Computed values

At the DFT (PBE) level, MgCr4O8 [F-43m, No. 216] ((001)-plane biaxial strain: -0.5%) shows a net magnetic moment μ of 0.8 μ_B/atom. At the MACE-MPA-0+D3(BJ) (machine-learned potential) level, TeI2 [P42/mnm] shows a V/N of 47 Å³ per atom. At the DFT (PBEsol) level, Ca5As3H [P6_3/mcm, No. 193] ((0001)-plane biaxial strain: -1%) shows a calculated band-gap energy of 0.4 eV. At the DFT (PBE) level, NbAl5 [P6_322, No. 182] shows a formation enthalpy of -0.2 eV/atom. At the DFT (PBE) level, Hf3ZrS7Se [Cm] shows a reciprocal of the direction-averaged inverse hole effective mass of 0.314 mₑ. According to DFT (PBEsol), ordered Sc0.125Ga0.125Al0.75N [C2/m, No. 12] has a calculated band-gap energy of 2.6 eV. According to rev-vdW-DF2, ordered In0.5Ga0.5Se [Cm, No. 8] has an a-axis length of 33.55 Å, a b-axis length of 3.914 Å, a c lattice constant of 6.789 Å, a density of 5.211 g/cm³, a mean nearest-neighbor separation of 2.551 Å and a conventional unit cell angle β of 101.7 °. At the PBE0@PBE level, Ba2SrZr2SnO9 [P3m1, No. 156] ((0001)-plane biaxial strain: +2%) shows a calculated minimum direct band gap of 6.467 eV. At the DFT-LDA level, SrNiSnH [P4/nmm, No. 129] ((100)-plane biaxial strain: +1.2%) shows a V/N of 18 Å³ per atom. According to PET-OMat-S (machine-learned potential), TiBiSc2O6 [R3] has a B_0 of 131 GPa. According to rev-vdW-DF2, KInClBr [Amm2] has a V/N of 31 Å³ per atom. According to WC, BaGa2 [P6/mmm, No. 191] (fixed CaGa2 cell) has a calculated band-gap energy of 0.0 eV. At the HSE03 level, an atomically thin sheet of ordered W0.5Mo0.5Se2 shows an ionization potential of 5.5 eV. At the DFT (PBE) level, Zn2Ni3O5 [R-3m, No. 166] (magnetic ordering: ferromagnetic) shows a net magnetic moment μ of 0.6 μ_B/atom. At the DFT (r2SCAN) level, B2NSb [P3m1, No. 156] shows a V/N of 12 Å³ per atom. According to MACE-MPA-0 (machine-learned potential), As2Pb2O7 [Fd-3m, No. 227] has a formation enthalpy of -1.2 eV/atom. According to DFT-LDA, wurtzite CdTe [P63mc] has an electron effective mass m* of 0.06 mₑ. Experiment gives CdTe (F-43m) an electron mass of 0.11 m_e (density-of-states). At the HSE06@PBE level, SnAl2HfO6 [P4/mmm] shows a calculated band-gap energy of 2.7 eV. According to PBE+D3(BJ), ordered VTiS3.5Se0.5 [P3m1, No. 156] (fixed V2Sn2S7Se cell) has a density of states within about 0.4 eV of the Fermi energy of 0.507 states/eV per atom, a near-E_F spin polarization of 59.71 % and a highest spin moment of any atom of 1.078 Bohr magnetons. According to DFT (r2SCAN), CaRuO3 [Cmcm] has a density of states within about 0.2 eV of the Fermi energy of 0.618 states/eV per atom. According to DFT (r2SCAN), RbInSiO4 [P6_3, No. 173] has an electron effective mass m* of 0.48 mₑ. At the revPBE level, TiFe [Pm-3m, No. 221] (remark: doubtful) shows a density of states within about 0.2 eV of the Fermi energy of 0.279 states/eV per atom and an average Fermi velocity of 3.939 10⁵ m/s. At the PET-OMat-S (machine-learned potential) level, ordered Ta0.75Nb0.25C [Pmm2, No. 25] shows a lowest Γ-point phonon frequency excluding acoustic modes (imaginary reported as negative) of 86.61 cm-1. At the r²SCAN+D3(BJ) level, InTeI [P2_1/c, No. 14] shows a mean distance d_avg of the 4 nearest atoms from the In site of 2.895 Å.